At the r²SCAN level, FeRhAs2 (Pmn21) shows a length of lattice vector a of 3.517 angstrom, a lattice parameter b of 5.428 angstrom, a lattice parameter c of 6.024 angstrom, a D_calc of 8.914 g cm⁻³, a mean nearest-neighbor separation of 2.376 angstrom and an average bond length from Fe to its 10 closest atoms of 2.632 angstrom.